Simulation summary

With HSE, we obtain for Cd on Al's site in Al2SbAs (P-4m2) (an ordered alloy) a nearest-neighbour distance dNN of Cd (neighbour: As), charge 0 of 2.60 Å, a Cd displacement from the ideal lattice site, charge state 0 of 0.13 Å, a nearest-neighbour distance dNN of Cd (neighbour: As), charge -1 of 2.63 Å and a Cd displacement from the ideal lattice site, charge state -1 of 0.05 Å.